According to GW (G₀W₀@r2SCAN), a two-dimensional structure of PtS2Cl2 (C2/m, #12) (3 layers thick) has a calculated direct gap E_g,dir of 1.853 eV.

At the DFT-PBEsol level, IrB3 (11-20) (P-6m2, #187) (thickness t = 4.4 Å) shows a surface energy γ of 2.33 J/m^2.

According to DFT-r2SCAN, ordered Cd0.8Hg0.2Se (11-20) (R3m, #160) (thickness t = 8.6 Å) has a mean nearest-neighbour distance of 2.603 angstrom, a film thickness measured between the outermost atomic centers of 7.135 angstrom and a minimum atomic pair distance r_min of 2.585 angstrom.

According to DFT-r2SCAN, neutral antisite Zr on the Hf sublattice (site 1 of 2) in Al4Hf2ZrC6 (R3m, #160) (calculated in a cell of 52 atoms) has a near-Fermi-level density of states (DOS, window half-width ≈ 0.4 eV) of 0.120 states/eV per atom.

At the DFT-PBEsol level, the (110) surface of WPd8 (I4/mmm) (11.6 Å film) shows a work function φ of 4.92 eV.

At the DFT-r2SCAN level, BaAu2ZnIn (I-4m2, #119) shows a near-Fermi-level density of states (DOS, window half-width ≈ 0.2 eV) of 0.510 states/eV per atom.

At the DFT-HSE06 level, Mg3Ir2Ag (1 1 0) (P4/mmm, #123) (thickness t = 9.0 Å) shows a work function φ of 4.22 eV.

According to SG4, Cl at the S position (site 2 of 3) in Mo3ReS6Te2 (Pmm2, #25) (doped with 8.33% chlorine) has a near-Fermi-level density of states (DOS, window half-width ≈ 0.4 eV) of 0.236 states/eV per atom.